First-principles data

When the loss of one O atom from adsorbed HCHO to the Ir(111) surface, leaving CH2* and O*, at a chlorine precoverage of 7.8 atoms per nm² (slab area 1.03 × 10⁻¹⁴ cm² per cell) is calculated with rev-vdW-DF2 (remark: not checked against measurements; the layer rearranges into a higher form than its reference, and a lower one may exist; an adsorbed state may be short-lived; the search may have missed a lower arrangement of the layer), the reaction energy for separately adsorbed reactants and products is 0.76 eV.